Ga<sub>4</sub>Sc<sub>2</sub>Sr [Immm, orthorhombic] by r2SCAN meta-GGA => average imaginary part of the interband relative permittivity (800–2500 nm) 24
AlPd<sub>2</sub>Zn<sub>6</sub> [C2/m, monoclinic] by r2SCAN meta-GGA => reflectivity at 450 nm 61 %, reflectivity at 550 nm 62 %, reflectivity at 633 nm 62 %, reflectivity at 650 nm 63 %
Au<sub>2</sub>La<sub>5</sub>O<sub>2</sub> [Fmmm, orthorhombic] by r²SCAN+rVV10 => atomic volume 26.2 Å^3/atom
HgKS<sub>2</sub>Tl [P2/c, monoclinic] by r²SCAN+rVV10 => energy spacing of the two uppermost valence bands 0.25 eV